Simulation summary

Mn3Ni12Pt8B6 [Fm-3m] by the learned potential PET-OMATPES, at its own relaxed structure and not DFT's => equilibrium volume predicted by a machine-learned interatomic potential 11.36 Å^3/atom, MLIP formation energy (MLIP-relaxed structures) -0.311 eV per atom, energy relative to competing phases from a machine-learning potential at its own optimized geometries 97 meV/atom
La2CrN3 [C2/m] by the learned potential PET-OMATPES, at its own relaxed structure and not DFT's => equilibrium volume predicted by a machine-learned interatomic potential 16.80 Å^3/atom, MLIP formation energy (MLIP-relaxed structures) -1.174 eV per atom, energy relative to competing phases from a machine-learning potential at its own optimized geometries 155 meV/atom
YFeAsN [P4/nmm, #129] by the learned potential PET-OMATPES, at its own relaxed structure and not DFT's => equilibrium volume predicted by a machine-learned interatomic potential 17.00 Å^3/atom, MLIP formation energy (MLIP-relaxed structures) -0.680 eV per atom, energy relative to competing phases from a machine-learning potential at its own optimized geometries 366 meV/atom
Na₄CuO₂I₂ [Ibam, #72] by the learned potential PET-MAD, at its own relaxed structure and not DFT's => equilibrium volume predicted by a machine-learned interatomic potential 23.78 Å^3/atom, MLIP formation energy (MLIP-relaxed structures) -1.269 eV per atom, energy relative to competing phases from a machine-learning potential at its own optimized geometries 84 meV/atom
LaRu₂Be₂Ge [Cmcm, #63] by the learned potential PET-MAD, at its own relaxed structure and not DFT's => equilibrium volume predicted by a machine-learned interatomic potential 15.97 Å^3/atom, MLIP formation energy (MLIP-relaxed structures) -0.430 eV per atom, energy relative to competing phases from a machine-learning potential at its own optimized geometries 120 meV/atom
YMn2C [P4/nmm] by the learned potential PET-OMATPES, at its own relaxed structure and not DFT's => equilibrium volume predicted by a machine-learned interatomic potential 14.85 Å^3/atom, MLIP formation energy (MLIP-relaxed structures) -0.089 eV per atom, energy relative to competing phases from a machine-learning potential at its own optimized geometries 195 meV/atom
KPd₂Te₂ [I4/mmm, #139] by the learned potential PET-MAD, at its own relaxed structure and not DFT's => equilibrium volume predicted by a machine-learned interatomic potential 26.32 Å^3/atom, MLIP formation energy (MLIP-relaxed structures) -0.613 eV per atom, energy relative to competing phases from a machine-learning potential at its own optimized geometries 74 meV/atom
PdZrTaS₆ [Cm, #8] by the learned potential PET-MAD, at its own relaxed structure and not DFT's => equilibrium volume predicted by a machine-learned interatomic potential 19.42 Å^3/atom, MLIP formation energy (MLIP-relaxed structures) -1.054 eV per atom, energy relative to competing phases from a machine-learning potential at its own optimized geometries 103 meV/atom
Hf₂Re₃Al [P6₃/mmc, #194] by the learned potential PET-MAD, at its own relaxed structure and not DFT's => equilibrium volume predicted by a machine-learned interatomic potential 16.92 Å^3/atom, MLIP formation energy (MLIP-relaxed structures) -0.539 eV per atom, energy relative to competing phases from a machine-learning potential at its own optimized geometries -56 meV/atom
Cs₃ZrAs₂ [Ibam, #72] by the learned potential PET-MAD, at its own relaxed structure and not DFT's => equilibrium volume predicted by a machine-learned interatomic potential 41.82 Å^3/atom, MLIP formation energy (MLIP-relaxed structures) -0.742 eV per atom, energy relative to competing phases from a machine-learning potential at its own optimized geometries 51 meV/atom
Hg₅O₃Br [P1̄, #2] by the learned potential PET-MAD, at its own relaxed structure and not DFT's => equilibrium volume predicted by a machine-learned interatomic potential 21.03 Å^3/atom, MLIP formation energy (MLIP-relaxed structures) -0.349 eV per atom, energy relative to competing phases from a machine-learning potential at its own optimized geometries 42 meV/atom
Ba₂Mn₂O₅ [Cmcm, #63] by the learned potential PET-OMATPES, at its own relaxed structure and not DFT's => equilibrium volume predicted by a machine-learned interatomic potential 14.70 Å^3/atom, MLIP formation energy (MLIP-relaxed structures) -2.569 eV per atom, energy relative to competing phases from a machine-learning potential at its own optimized geometries 28 meV/atom
NaCuNi₂S₄ [P4₂/mmc, #131] by the learned potential PET-OMATPES, at its own relaxed structure and not DFT's => equilibrium volume predicted by a machine-learned interatomic potential 16.14 Å^3/atom, MLIP formation energy (MLIP-relaxed structures) -0.385 eV per atom, energy relative to competing phases from a machine-learning potential at its own optimized geometries 218 meV/atom
Ca2Ru6Si5 [I4/mmm] by the learned potential PET-MAD, at its own relaxed structure and not DFT's => equilibrium volume predicted by a machine-learned interatomic potential 16.18 Å^3/atom, MLIP formation energy (MLIP-relaxed structures) -0.580 eV per atom, energy relative to competing phases from a machine-learning potential at its own optimized geometries 112 meV/atom
Tl2SeO3 [C2/m] by the learned potential PET-MAD, at its own relaxed structure and not DFT's => equilibrium volume predicted by a machine-learned interatomic potential 21.81 Å^3/atom, MLIP formation energy (MLIP-relaxed structures) -0.918 eV per atom, energy relative to competing phases from a machine-learning potential at its own optimized geometries -53 meV/atom
LuSb2S4I [P21/m] by the learned potential PET-MAD, at its own relaxed structure and not DFT's => equilibrium volume predicted by a machine-learned interatomic potential 28.28 Å^3/atom, MLIP formation energy (MLIP-relaxed structures) -0.935 eV per atom, energy relative to competing phases from a machine-learning potential at its own optimized geometries 23 meV/atom